Crystal & Symmetry & Functional & Result \\
\hline
Ba2Pd6P3 & P-62m, hexagonal & r²SCAN & ⟨q_Bader⟩(Ba) 1.30 e; ⟨q_Bader⟩(Pd) -0.20 e; ⟨q_Bader⟩(P) -0.47 e \\
NaPdZr2F11 & C2/m, monoclinic & r²SCAN & ⟨q_Bader⟩(Na) 0.92 e; ⟨q_Bader⟩(Pd) 1.41 e; ⟨q_Bader⟩(Zr) 2.90 e; ⟨q_Bader⟩(F) -0.74 e \\
Na2SO4 & Cmcm, orthorhombic & r²SCAN & ⟨q_Bader⟩(Na) 0.90 e; ⟨q_Bader⟩(S) 4.07 e; ⟨q_Bader⟩(O) -1.47 e \\
Sr2GaTaO6 & C2/m, monoclinic & r²SCAN & ⟨q_Bader⟩(Sr) 1.63 e; ⟨q_Bader⟩(Ga) 2.04 e; ⟨q_Bader⟩(Ta) 2.98 e; ⟨q_Bader⟩(O) -1.38 e \\
Ra2CaSeO6 & Fm-3m & r²SCAN & ⟨q_Bader⟩(Ra) 1.62 e; ⟨q_Bader⟩(Ca) 1.59 e; ⟨q_Bader⟩(Se) 2.82 e; ⟨q_Bader⟩(O) -1.27 e \\
Sr4CuSn8 & Pmm2, orthorhombic & r²SCAN & ⟨q_Bader⟩(Sr) 1.37 e; ⟨q_Bader⟩(Cu) -0.46 e; ⟨q_Bader⟩(Sn) -0.63 e \\
CeCoAl4 & Pmma, orthorhombic & r²SCAN & ⟨q_Bader⟩(Ce) 1.18 e; ⟨q_Bader⟩(Co) -4.12 e; ⟨q_Bader⟩(Al) 0.74 e \\
Ca3RhGa2 & Pnma, orthorhombic & r²SCAN & ⟨q_Bader⟩(Ca) 1.33 e; ⟨q_Bader⟩(Rh) -1.62 e; ⟨q_Bader⟩(Ga) -1.18 e \\
RhAs2 & Pnnm & r²SCAN & ⟨q_Bader⟩(Rh) -0.13 e; ⟨q_Bader⟩(As) 0.06 e \\
InVI4 & C2/m, monoclinic & r2SCAN+U+rVV10 & ⟨q_Bader⟩(In) 0.87 e; ⟨q_Bader⟩(V) 1.24 e; ⟨q_Bader⟩(I) -0.53 e \\
Sc6FeGa2 & P-62m, hexagonal & r²SCAN & ⟨q_Bader⟩(Sc) 1.30 e; ⟨q_Bader⟩(Fe) -3.17 e; ⟨q_Bader⟩(Ga) -2.30 e \\
Ba2In2Sb3 & C2/m & r2SCAN+rVV10 & ⟨q_Bader⟩(Ba) 1.30 e; ⟨q_Bader⟩(In) 0.29 e; ⟨q_Bader⟩(Sb) -1.06 e \\
Ca5Cu2Sn & I4/mcm, tetragonal & r²SCAN & ⟨q_Bader⟩(Ca) 1.28 e; ⟨q_Bader⟩(Cu) -1.80 e; ⟨q_Bader⟩(Sn) -2.79 e \\
CoCO3 & Cmcm, orthorhombic & r2SCAN+U & ⟨q_Bader⟩(Co) 1.49 e; ⟨q_Bader⟩(C) 2.37 e; ⟨q_Bader⟩(O) -1.29 e \\
KNpVCl6 & P-31c, trigonal & r2SCAN+U & ⟨q_Bader⟩(K) 0.88 e; ⟨q_Bader⟩(Np) 2.11 e; ⟨q_Bader⟩(V) 1.46 e; ⟨q_Bader⟩(Cl) -0.74 e \\
CuInGa5 & P4/mmm, tetragonal & r²SCAN & ⟨q_Bader⟩(Cu) -0.36 e; ⟨q_Bader⟩(In) 0.23 e; ⟨q_Bader⟩(Ga) 0.03 e \\
Ba2NiFe10Sn2O22 & P-3m1, trigonal & r2SCAN+U & ⟨q_Bader⟩(Ba) 1.63 e; ⟨q_Bader⟩(Ni) 1.33 e; ⟨q_Bader⟩(Fe) 1.88 e; ⟨q_Bader⟩(Sn) 2.57 e; ⟨q_Bader⟩(O) -1.30 e \\
ScNi & Cmcm, orthorhombic & r²SCAN & ⟨q_Bader⟩(Sc) 1.47 e; ⟨q_Bader⟩(Ni) -1.47 e \\
Zr2Cu3Ga4 & Cmce, orthorhombic & r²SCAN & ⟨q_Bader⟩(Zr) 1.41 e; ⟨q_Bader⟩(Cu) -0.48 e; ⟨q_Bader⟩(Ga) -0.34 e \\
Sc4Mn2Ga3C3 & C2/c, monoclinic & r²SCAN & ⟨q_Bader⟩(Sc) 1.62 e; ⟨q_Bader⟩(Mn) 0.79 e; ⟨q_Bader⟩(Ga) -0.82 e; ⟨q_Bader⟩(C) -1.86 e \\
TiTaGeC & P-6m2, hexagonal & r²SCAN & ⟨q_Bader⟩(Ti) 1.53 e; ⟨q_Bader⟩(Ta) 1.45 e; ⟨q_Bader⟩(Ge) -0.97 e; ⟨q_Bader⟩(C) -2.01 e \\
CoSi & P21/c, monoclinic & r²SCAN & ⟨q_Bader⟩(Co) -0.57 e; ⟨q_Bader⟩(Si) 0.57 e \\
CeCdV2O8 & I-4m2, tetragonal & r²SCAN & ⟨q_Bader⟩(Ce) 2.49 e; ⟨q_Bader⟩(Cd) 1.47 e; ⟨q_Bader⟩(V) 2.26 e; ⟨q_Bader⟩(O) -1.06 e \\
La3RuAl & P-1, triclinic & r²SCAN & ⟨q_Bader⟩(La) 0.94 e; ⟨q_Bader⟩(Ru) -1.53 e; ⟨q_Bader⟩(Al) -1.29 e \\